Relaxed structures from a DFT study of Pt on Si's site next to Te on Si's site in Si (Fd-3m)

They can include metastable forms and reference structures, such as a clean host or a free molecule. Learned potentials proposed many of the starting structures, and made any amorphous part.

A periodic cell (PtSi214Te), relaxed in HSE06:
216
Lattice="16.3327 0 0 0 0 16.3327 0 -16.3327 0" pbc="T T T"
Pt 8.834 -2.028 0.467
Si 6.106 -15.634 0.638
Si 11.741 -4.936 0.588
Si 0.685 -15.652 0.68
Si 11.639 -15.559 0.663
Si 3.403 -12.931 0.672
Si 8.847 -12.928 0.673
Si 14.326 -12.897 0.683
Si 0.695 -10.222 0.68
Si 6.125 -10.212 0.68
Si 11.573 -10.214 0.679
Si 3.37 -7.521 0.683
Si 8.848 -7.504 0.688
Si 14.333 -7.528 0.677
Si 0.687 -4.767 0.679
Si 6.032 -4.833 0.663
Si 3.401 -2.042 0.673
Si 14.309 -2.042 0.688
Si 7.524 -0.719 1.824
Si 4.763 -14.29 2.026
Si 10.228 -14.273 2.035
Si 15.665 -14.284 2.04
Si 2.051 -11.579 2.04
Si 7.489 -11.573 2.038
Si 12.938 -11.566 2.044
Si 4.757 -8.86 2.04
Si 10.209 -8.864 2.046
Si 7.448 -6.154 2.016
Si 2.039 -6.133 2.044
Si 4.746 -3.422 2.035
Si 15.669 -3.404 2.046
Si 2.046 -0.683 2.038
Si 12.959 -0.643 2.015
Si 15.679 -8.874 2.05
Si 13.005 -6.199 2.08
Te 10.265 -3.459 2.074
Si 8.838 -15.7 3.294
Si 6.173 -2.033 3.294
Si 3.417 -15.659 3.392
Si 14.311 -15.642 3.413
Si 0.695 -12.937 3.406
Si 6.132 -12.945 3.392
Si 11.572 -12.92 3.408
Si 3.409 -10.223 3.406
Si 8.846 -10.218 3.409
Si 14.3 -10.216 3.41
Si 0.689 -7.495 3.41
Si 6.115 -7.505 3.413
Si 11.576 -7.519 3.413
Si 3.392 -4.766 3.408
Si 14.324 -4.771 3.413
Si 0.69 -2.04 3.409
Si 8.757 -4.926 3.545
Si 11.732 -1.952 3.545
Si 7.507 -14.328 4.718
Si 4.801 -0.701 4.718
Si 2.057 -14.301 4.761
Si 12.932 -14.287 4.763
Si 4.774 -11.584 4.761
Si 10.212 -11.569 4.774
Si 15.662 -11.579 4.766
Si 2.051 -8.856 4.766
Si 7.486 -8.86 4.772
Si 12.942 -8.863 4.781
Si 10.236 -6.192 4.827
Si 4.76 -6.127 4.764
Si 15.668 -6.137 4.781
Si 2.042 -3.407 4.774
Si 7.465 -3.377 4.754
Si 12.997 -3.431 4.827
Si 10.183 -0.659 4.754
Si 15.665 -0.681 4.772
Si 0.696 -15.653 6.128
Si 6.138 -15.665 6.097
Si 11.568 -15.649 6.122
Si 8.847 -12.953 6.106
Si 3.411 -12.938 6.123
Si 14.298 -12.935 6.128
Si 0.686 -10.213 6.126
Si 6.126 -10.223 6.129
Si 11.571 -10.214 6.141
Si 3.407 -7.492 6.128
Si 14.293 -7.488 6.137
Si 0.687 -4.766 6.141
Si 6.122 -4.763 6.122
Si 11.572 -4.766 6.15
Si 3.426 -2.042 6.106
Si 8.853 -2.047 6.122
Si 8.842 -7.523 6.164
Si 14.328 -2.037 6.164
Si 4.777 -14.304 7.469
Si 10.206 -14.294 7.488
Si 15.659 -14.296 7.487
Si 2.048 -11.575 7.483
Si 7.491 -11.587 7.479
Si 12.937 -11.576 7.492
Si 4.769 -8.853 7.487
Si 10.215 -8.861 7.515
Si 15.658 -8.852 7.491
Si 2.049 -6.131 7.492
Si 7.488 -6.12 7.49
Si 12.934 -6.129 7.505
Si 4.767 -3.401 7.488
Si 10.206 -3.401 7.498
Si 15.667 -3.409 7.515
Si 2.06 -0.686 7.479
Si 7.488 -0.682 7.48
Si 12.925 -0.683 7.49
Si 3.417 -15.655 8.841
Si 8.847 -15.657 8.85
Si 14.289 -15.651 8.846
Si 0.684 -12.931 8.846
Si 6.128 -12.944 8.841
Si 11.57 -12.934 8.849
Si 3.404 -10.211 8.846
Si 8.843 -10.216 8.85
Si 6.124 -7.484 8.846
Si 3.407 -4.764 8.849
Si 0.689 -2.037 8.85
Si 6.13 -2.042 8.85
Si 14.293 -10.209 8.851
Si 0.681 -7.487 8.851
Si 11.564 -7.479 8.868
Si 8.843 -4.76 8.859
Si 14.284 -4.759 8.868
Si 11.565 -2.037 8.859
Si 2.049 -14.294 10.198
Si 7.485 -14.298 10.213
Si 12.93 -14.295 10.211
Si 4.767 -11.576 10.198
Si 10.209 -11.563 10.2
Si 15.655 -11.57 10.209
Si 2.043 -8.849 10.209
Si 7.487 -8.84 10.208
Si 12.932 -8.844 10.212
Si 4.768 -6.124 10.212
Si 10.204 -6.111 10.23
Si 15.65 -6.126 10.212
Si 2.036 -3.403 10.2
Si 7.486 -3.396 10.223
Si 12.917 -3.398 10.23
Si 4.771 -0.679 10.213
Si 10.202 -0.68 10.223
Si 15.645 -0.681 10.208
Si 6.136 -15.664 11.588
Si 0.678 -15.649 11.557
Si 11.565 -15.646 11.578
Si 3.405 -12.933 11.562
Si 8.847 -12.912 11.55
Si 14.29 -12.928 11.568
Si 0.68 -10.207 11.57
Si 6.122 -10.206 11.557
Si 11.568 -10.204 11.565
Si 3.401 -7.484 11.568
Si 8.835 -7.471 11.584
Si 14.287 -7.481 11.574
Si 0.677 -4.762 11.566
Si 6.119 -4.759 11.578
Si 11.544 -4.739 11.608
Si 3.385 -2.041 11.551
Si 8.838 -2.032 11.595
Si 14.277 -2.03 11.584
Si 4.763 -14.29 12.926
Si 10.203 -14.259 12.907
Si 15.655 -14.29 12.921
Si 2.044 -11.571 12.924
Si 7.483 -11.56 12.917
Si 12.93 -11.561 12.926
Si 4.763 -8.85 12.921
Si 10.202 -8.845 12.925
Si 15.649 -8.844 12.93
Si 2.034 -6.125 12.926
Si 12.922 -6.117 12.933
Si 4.732 -3.397 12.907
Si 15.651 -3.397 12.925
Si 2.033 -0.678 12.917
Si 7.483 -6.101 12.96
Si 10.183 -3.377 12.989
Si 7.488 -0.682 12.976
Si 12.907 -0.677 12.96
Si 3.386 -15.646 14.279
Si 8.868 -15.602 14.281
Si 14.295 -15.642 14.289
Si 0.678 -12.926 14.286
Si 6.119 -12.913 14.279
Si 11.574 -12.92 14.284
Si 3.399 -10.205 14.286
Si 8.846 -10.208 14.287
Si 14.29 -10.203 14.289
Si 0.676 -7.485 14.289
Si 6.115 -7.49 14.289
Si 11.564 -7.486 14.288
Si 3.393 -4.769 14.284
Si 14.292 -4.759 14.288
Si 6.075 -2.062 14.282
Si 0.68 -2.04 14.287
Si 8.787 -4.697 14.365
Si 11.503 -1.982 14.364
Si 2.036 -14.286 15.645
Si 7.479 -14.268 15.629
Si 12.988 -14.231 15.643
Si 4.759 -11.563 15.645
Si 10.209 -11.567 15.647
Si 15.666 -11.552 15.648
Si 2.025 -8.861 15.648
Si 7.48 -8.85 15.647
Si 4.704 -6.182 15.644
Si 10.172 -6.132 15.636
Si 2.04 -3.403 15.647
Si 12.938 -3.367 15.636
Si 4.741 -0.674 15.629
Si 15.656 -0.675 15.647
Si 12.928 -8.847 15.654
Si 15.653 -6.122 15.654
Si 7.314 -3.391 15.738
Si 10.197 -0.508 15.737
